Crystal & Case & Functional & Result \\
\hline
β-silicon nitride & vanadium atom occupying a silicon lattice site, 0 charge state, S = 1/2, symmetry close to Cs & r2SCAN on HSE06 geometries & net spin on all the N atoms -0.01 electrons; net spin on all the Si atoms 0.04 electrons; net spin on all the V atoms 0.96 electrons \\
B4 zinc(II) oxide & nitrogen–sulfur complex (N$_\text{O}$–S$_\text{O}$), 0 charge state, S = 1/2, symmetry close to Cs & PBEsol on HSE06 geometries & net spin on all the N atoms 0.49 electrons; net spin on all the O atoms 0.20 electrons; net spin on all the S atoms 0.13 electrons; net spin on all the Zn atoms 0.18 electrons \\